Computed values

Formula; Space group; Case; Theory; Remark; Result
Zn4CdMgSe6; P3m1, trigonal; -; PET-OMAD-S (machine-learned potential); -; "GH 21.06 GPa; isotropic Young's modulus in the Voigt–Reuss–Hill (VRH) scheme 56.14 GPa; c11 84.45 GPa; c12 43.28 GPa; c13 35.84 GPa; c33 106.0 GPa"
InNiTlF6; P312, trigonal; at the lattice parameters of TlNiGaF6; r2SCAN; -; "GH 11.67 GPa; isotropic Young's modulus in the Voigt–Reuss–Hill (VRH) scheme 32.95 GPa; c11 85.89 GPa; c12 63.70 GPa; c13 51.99 GPa; c33 66.02 GPa"
Sc2TiAs3; P-3m1; -; MACE-MPA-0 (machine-learned potential); -; "GH 61.82 GPa; isotropic Young's modulus in the Voigt–Reuss–Hill (VRH) scheme 150.5 GPa; c11 162.6 GPa; c12 39.83 GPa; c13 58.87 GPa; c33 158.3 GPa"
Cr2TaHfC4; R-3m, rhombohedral; -; PET-OMat-S (machine-learned potential); -; "GH 139.5 GPa; isotropic Young's modulus in the Voigt–Reuss–Hill (VRH) scheme 343.9 GPa; c11 394.2 GPa; c12 133.7 GPa; c13 123.0 GPa; c33 381.4 GPa"
CsCoS2; R3m; -; MACE-MPA-0 (machine-learned potential); -; "GH 34.57 GPa; isotropic Young's modulus in the Voigt–Reuss–Hill (VRH) scheme 87.17 GPa; c11 116.5 GPa; c12 43.74 GPa; c13 28.81 GPa; c33 112.2 GPa"
BiZnBaNa; F-43m, cubic; -; MACE-MPA-0 (machine-learned potential); -; "GH 7.68 GPa; isotropic Young's modulus in the Voigt–Reuss–Hill (VRH) scheme 20.63 GPa; c11 33.64 GPa; c12 16.04 GPa; c44 7.01 GPa; VRH Poisson's ratio 0.343"
Ti5Pb4; I4/mmm; -; MACE-MPA-0 (machine-learned potential); -; "GH 40.11 GPa; isotropic Young's modulus in the Voigt–Reuss–Hill (VRH) scheme 104.4 GPa; c11 119.5 GPa; c12 68.79 GPa; c13 72.48 GPa; c33 122.2 GPa"
InSbS2; P4/mmm, tetragonal; -; r2SCAN; doubtful: the k-mesh, or the interpolation on it, may be too coarse; "GH 18.63 GPa; isotropic Young's modulus in the Voigt–Reuss–Hill (VRH) scheme 50.89 GPa; c11 77.43 GPa; c13 49.17 GPa; c33 128.9 GPa"
SnZr2Se6; P-31m, trigonal; -; r2SCAN+D3(BJ); -; "GH 18.63 GPa; isotropic Young's modulus in the Voigt–Reuss–Hill (VRH) scheme 46.74 GPa; c11 101.7 GPa; c12 29.22 GPa; c13 10.63 GPa; c33 31.89 GPa"
IrRu3Zr2Si2Ge; Amm2, orthorhombic; -; PET-OMat-S (machine-learned potential); -; "GH 79.37 GPa; isotropic Young's modulus in the Voigt–Reuss–Hill (VRH) scheme 210.7 GPa; VRH Poisson's ratio 0.327; longitudinal acoustic velocity (polycrystalline average) 5.668 km/s; transverse elastic wave velocity in the polycrystal 2.872 km/s; Debye temperature derived from elastic moduli 384.7 K"
Pt4ScMgGe2; Amm2, orthorhombic; -; PET-OMAD-S (machine-learned potential); -; "GH 52.81 GPa; isotropic Young's modulus in the Voigt–Reuss–Hill (VRH) scheme 142.2 GPa; VRH Poisson's ratio 0.346; longitudinal acoustic velocity (polycrystalline average) 4.194 km/s; transverse elastic wave velocity in the polycrystal 2.033 km/s; Debye temperature derived from elastic moduli 269.0 K"
TaYMg2O6; R3, rhombohedral; -; MACE-MPA-0 (machine-learned potential); -; "GH 75.18 GPa; isotropic Young's modulus in the Voigt–Reuss–Hill (VRH) scheme 191.1 GPa; c11 251.7 GPa; c12 100.5 GPa; c13 79.41 GPa; c33 230.6 GPa"
Na2GeN2; C2/m, monoclinic; -; PBEsol; -; "GH 14.26 GPa; isotropic Young's modulus in the Voigt–Reuss–Hill (VRH) scheme 38.24 GPa; VRH Poisson's ratio 0.341; longitudinal acoustic velocity (polycrystalline average) 4.430 km/s; transverse elastic wave velocity in the polycrystal 2.177 km/s"
MgZr3N4; Pm-3m; -; PET-OMat-S (machine-learned potential); -; "GH 158.6 GPa; isotropic Young's modulus in the Voigt–Reuss–Hill (VRH) scheme 384.7 GPa; c11 461.7 GPa; c12 104.5 GPa; c44 146.4 GPa; VRH Poisson's ratio 0.213"
Ti2Fe2Ir4CoNi3Ga4; Fmm2; -; PET-OMat-S (machine-learned potential); -; "GH 74.93 GPa; isotropic Young's modulus in the Voigt–Reuss–Hill (VRH) scheme 196.9 GPa; VRH Poisson's ratio 0.314; longitudinal acoustic velocity (polycrystalline average) 4.870 km/s; transverse elastic wave velocity in the polycrystal 2.537 km/s; Debye temperature derived from elastic moduli 356.9 K"
WTiAs; P-62m, hexagonal; -; MACE-MPA-0 (machine-learned potential); -; "GH 67.99 GPa; isotropic Young's modulus in the Voigt–Reuss–Hill (VRH) scheme 185.2 GPa; c11 322.2 GPa; c12 205.0 GPa; c13 169.8 GPa; c33 286.3 GPa"
Sr3V2O8; R-3m; -; PBEsol; -; "GH 36.65 GPa; isotropic Young's modulus in the Voigt–Reuss–Hill (VRH) scheme 96.78 GPa; c11 122.5 GPa; c12 52.96 GPa; c13 69.71 GPa"
Al6N5As; R3; -; PET-OMAD-S (machine-learned potential); -; "GH 87.81 GPa; isotropic Young's modulus in the Voigt–Reuss–Hill (VRH) scheme 222.4 GPa; c11 291.9 GPa; c12 116.0 GPa; c13 80.27 GPa; c33 291.5 GPa"
Al2CoDy; Cmcm, orthorhombic; -; PET-OMat-S (machine-learned potential); -; "GH 42.37 GPa; isotropic Young's modulus in the Voigt–Reuss–Hill (VRH) scheme 109.6 GPa; VRH Poisson's ratio 0.293; longitudinal acoustic velocity (polycrystalline average) 4.725 km/s; transverse elastic wave velocity in the polycrystal 2.554 km/s; Debye temperature derived from elastic moduli 326.2 K"
Pb2CdS2Se; C2/m; -; PET-MAD-S 1.6 (machine-learned potential); -; "GH 22.69 GPa; isotropic Young's modulus in the Voigt–Reuss–Hill (VRH) scheme 60.11 GPa; highest Gamma-point phonon wavenumber of the calculated cell 230.5 1/cm; relative energy E_rel (reference: Imm2 ordering) -1.229 meV atom⁻¹; VRH Poisson's ratio 0.325; longitudinal acoustic velocity (polycrystalline average) 3.466 km/s"
Cu3Pt2Ni; Pmmm, orthorhombic; -; EAM (force field); -; "GH 48.62 GPa; isotropic Young's modulus in the Voigt–Reuss–Hill (VRH) scheme 132.8 GPa; VRH Poisson's ratio 0.366; longitudinal acoustic velocity (polycrystalline average) 3.973 km/s; transverse elastic wave velocity in the polycrystal 1.829 km/s; Debye temperature derived from elastic moduli 266.6 K"
TiHf3C2S2; P-6m2, hexagonal; -; PET-MAD-S 1.6 (machine-learned potential); -; "GH 125.3 GPa; isotropic Young's modulus in the Voigt–Reuss–Hill (VRH) scheme 298.8 GPa; highest Gamma-point phonon wavenumber of the calculated cell 609.8 1/cm; relative energy E_rel (reference: P3m1 ordering) 3.907 meV atom⁻¹; VRH Poisson's ratio 0.192; longitudinal acoustic velocity (polycrystalline average) 5.812 km/s"
La3GeS2; C2/m, monoclinic; C2/m atomic arrangement; PET-OMAD-S (machine-learned potential); -; "GH 21.51 GPa; isotropic Young's modulus in the Voigt–Reuss–Hill (VRH) scheme 58.75 GPa; highest Gamma-point phonon wavenumber of the calculated cell 234.9 1/cm; relative energy E_rel (reference: Immm ordering) 7.074 meV atom⁻¹; VRH Poisson's ratio 0.365; longitudinal acoustic velocity (polycrystalline average) 4.192 km/s"
Ni3Mo; P6_3/mmc, hexagonal; -; PET-OMat-S (machine-learned potential); -; "GH 85.57 GPa; isotropic Young's modulus in the Voigt–Reuss–Hill (VRH) scheme 227.8 GPa; relative energy vs. the Pmmn polymorph 82.15 meV atom⁻¹; VRH Poisson's ratio 0.331; longitudinal acoustic velocity (polycrystalline average) 5.958 km/s; transverse elastic wave velocity in the polycrystal 2.994 km/s"
Al3Sb2Se; Immm, orthorhombic; at the lattice parameters of Sc3Sb2Se; PET-OMAD-S (machine-learned potential); -; "GH 29.16 GPa; isotropic Young's modulus in the Voigt–Reuss–Hill (VRH) scheme 71.32 GPa; VRH Poisson's ratio 0.223; longitudinal acoustic velocity (polycrystalline average) 4.090 km/s; transverse elastic wave velocity in the polycrystal 2.442 km/s; Debye temperature derived from elastic moduli 283.6 K"
Cd2NiC10N4O8H14Cl4; P-1, triclinic; -; PET-OMat-S (machine-learned potential); -; "GH 8.77 GPa; isotropic Young's modulus in the Voigt–Reuss–Hill (VRH) scheme 22.80 GPa; VRH Poisson's ratio 0.300; longitudinal acoustic velocity (polycrystalline average) 3.710 km/s; transverse elastic wave velocity in the polycrystal 1.984 km/s; Debye temperature derived from elastic moduli 281.4 K"
AlB2N2P; P3m1, trigonal; -; PET-OMAD-S (machine-learned potential); -; "GH 113.5 GPa; isotropic Young's modulus in the Voigt–Reuss–Hill (VRH) scheme 287.0 GPa; c11 323.4 GPa; c12 157.6 GPa; c13 78.90 GPa; c33 574.4 GPa"
RbLi2BiCl6; R-3; -; r2SCAN; -; "GH 7.77 GPa; isotropic Young's modulus in the Voigt–Reuss–Hill (VRH) scheme 20.02 GPa; c11 33.57 GPa; c12 11.11 GPa; c13 8.06 GPa"
BiIn2CuSe2; I-4m2, tetragonal; -; PBEsol; -; "GH 14.98 GPa; isotropic Young's modulus in the Voigt–Reuss–Hill (VRH) scheme 40.87 GPa; c11 78.81 GPa; c12 32.65 GPa; c13 43.03 GPa; c33 58.68 GPa"
Hf2N2Se; Immm, orthorhombic; -; SevenNet-0+D3(BJ) (machine-learned potential); -; "GH 42.42 GPa; isotropic Young's modulus in the Voigt–Reuss–Hill (VRH) scheme 114.8 GPa; relative energy vs. the P63/mmc polymorph 95.64 meV atom⁻¹; VRH Poisson's ratio 0.353; longitudinal acoustic velocity (polycrystalline average) 4.578 km/s; transverse elastic wave velocity in the polycrystal 2.181 km/s"
SrCa3Co2Ag2N2; Fmmm; -; SevenNet-0 (machine-learned potential); -; "GH 27.46 GPa; isotropic Young's modulus in the Voigt–Reuss–Hill (VRH) scheme 72.26 GPa; VRH Poisson's ratio 0.316; longitudinal acoustic velocity (polycrystalline average) 4.593 km/s; transverse elastic wave velocity in the polycrystal 2.384 km/s; Debye temperature derived from elastic moduli 294.8 K"
Co5Zr; Cmmm, orthorhombic; -; MACE-MPA-0 (machine-learned potential); -; "GH 81.11 GPa; isotropic Young's modulus in the Voigt–Reuss–Hill (VRH) scheme 212.1 GPa; relative energy vs. the F-43m polymorph 56.89 meV atom⁻¹; VRH Poisson's ratio 0.308; longitudinal acoustic velocity (polycrystalline average) 5.856 km/s; transverse elastic wave velocity in the polycrystal 3.086 km/s"